Simulation summary

Calculations on the H–Rh pair (neutral atoms, isolated) (lowest-energy state found, with respect to the isolated atoms) with scalar-relativistic CCSD(T) (remark: not checked against measurements) yield an E_int at R = 0.25 Å of 591.6 eV, an E_int at R = 0.3 Å of 407.0 eV, an E_int at R = 0.35 Å of 286.9 eV, an E_int at R = 0.4 Å of 204.4 eV, an E_int at R = 0.45 Å of 146.7 eV and an E_int at R = 0.5 Å of 106.1 eV.

Calculations on an O atom (bonded to 2 In and 2 Zn; 2.86 Å from the defect) at an O vacancy holding one H (charge -1; as H on metal; the missing O was bonded to 1 In, 1 Ga and 1 Zn; nearest metals In at 1.7 Å, In at 2.0 Å, In at 2.3 Å, Zn at 2.3 Å and Zn at 3.7 Å) in a-In–Ga–Zn–O with cation ratio In:Ga:Zn = 5:1:6 with HSE06 on r2SCAN geometries (remark: such values missed their lab check; a learned potential made the glass; the structure isn't a minimum in HSE06; metals trap two of the electrons, and in HSE06 such forms are almost never as stable as charge +1) yield a nuclear quadrupole coupling constant C_Q of ¹⁷O of 4.75 MHz.

Calculations on the gas-phase reaction MoF2 → MoF + F with PBE0-D3(BJ) yield a bond dissociation enthalpy at 298 K of 496.4 kJ mol⁻¹ and a ΔS_rxn at 298 K and 1 bar of 114 J/(mol K).

Calculations on the Br_{O} defect in α-quartz O2Si (spin state with total moment 0 μB for defect charge +1 and 1 μB for defect charge 0) with HISS (remark: one vibration describes it poorly; such values missed their lab check) yield a Huang–Rhys factor in charge state +1, starting from the geometry of charge state 0 of 63, an effective phonon energy at charge +1, +1/0 configuration coordinate of 50 meV, an effective phonon energy at charge 0, +1/0 configuration coordinate of 48 meV and a PL FWHM (0 K, hole capture, initial charge 0) of 0.70 eV.

Calculations on Sr on Hf's site next to interstitial H in monoclinic HfO2 (P21/c) (charge -1, C1 symmetry, local vibrational mode: the 2nd highest of 2, a bend or wag of H across its bond to O) with r2SCAN yield a proportion of the vibrational mode's kinetic energy localised on the hydrogen of the defect of 0.85 and a normalized kinetic energy distribution (KED) weight in the mode for a neighboring O atom 0.97 Å away from the defect's H of 0.07.

With r2SCAN, we obtain for a Ga atom (neighbours O at 1.85, 1.86 and 1.88 Å; nearest metal Zn at 2.89 Å; 1.75 Å from the defect) with the most spin in its sphere at an O vacancy holding one H (charge 0; as H on metal; the missing O was bonded to 1 Ga and 3 Zn; nearest metals Ga at 1.7 Å, Zn at 2.1 Å, Zn at 2.1 Å, Zn at 2.5 Å and Ga at 3.2 Å) in non-crystalline Ga-Zn oxide of metal composition Ga:Zn = 1:5 (remark: a learned potential made the glass; this form is never the stable one in HSE06) a s contribution to the local spin moment in the PAW sphere of 0.112 electrons, a p-electron spin moment of the atom within its PAW sphere of 0.117 electrons and a local d spin magnetization in the PAW sphere of 0.004 electrons.

Calculations on La-substituted wurtzite Al0.75Sc0.25N (8.33% cation-site substitution) ((0001)-oriented film at +3% epitaxial strain, biaxial, one Al32Sc12La4N48 special quasirandom structure, uniform switching through the hexagonal layered (h-BN-type) phase) with r2SCAN+rVV10 (remark: this method missed its lab check; real films switch at far lower fields) yield an E_c,int from the path's maximum slope, forward direction of 17.9 MV/cm and an intrinsic E_c from the steepest slope of the path (backward) of 16.5 MV/cm.

Calculations on 2L α-In2Se3 (AcBbA/BcCaB, tetrahedral sides inward) (anion positions in capital letters, lowest atomic plane first) with HSE06 on r2SCAN+rVV10 geometries (remark: not checked against measurements; a layer's own planes slip at some shifts, so it may keep its form only by symmetry) yield a theoretical energy band gap of 1.3 eV.

Calculations on interstitial O at the asymmetric 86° grain boundary (8 -9 1 5)/(4 -3 -1 -15) in hcp Ru (site ranked 27 of 143 from the most stable by a learned potential, 0.97 solute atoms per nm²) with PBEsol (remark: not checked against measurements) yield an energy of segregation from the most favorable bulk Ru site (negative for exothermic segregation) of -1.90 eV.

Calculations on the reactant complex of the gas-phase abstraction Pt(CH3)2(cod) + OH → Pt(CH2)(CH3)(cod) + H2O (doublet; cod: 1,5-cyclooctadiene) with ωB97X-D3(BJ) yield a S − S(separated reactants) at 298 K and 1 bar of -143.6 J/(mol K), an additional inter-reactant Pt–O bond distance of 2.00 Å, a Pt-O MBO (additional reactant–reactant bond) of 0.86, a q_Hirshfeld (first reactant fragment) of 0.31 e and a sum of atomic spin populations over the first reactant of 0.89.

Calculations on P21/c ZrO2 co-doped with 12.5% Gd and 6.25% Ce on the cation sublattice, charge-compensated by vacancies on 3.12% of O sites (zero pressure, one Zr26Gd4Ce2O62 SQS) with r2SCAN+rVV10 yield a volumetric mass density of 6.079 g/cm³ and an effective frequency of the polar lattice vibrations of 321 1/cm.

Calculations on gaseous InH2(SiMe3) (name: dihydrido(trimethylsilyl)indium) with ωB97M-V//ωB97X-D3(BJ) yield a Si 3p character of the orbital vacated on vertical ionization of 32 %, an In 5p character of the orbital vacated on vertical ionization of 25 %, a H 1s character of the orbital vacated on vertical ionization of 22 %, a C 2p character of the orbital vacated on vertical ionization of 10 %, a fraction of the orbital vacated by vertical ionization not spanned by the occupied free-atom shells of 5 % and an rms radius of the orbital vacated by ionization without geometry relaxation of 2.2 Å.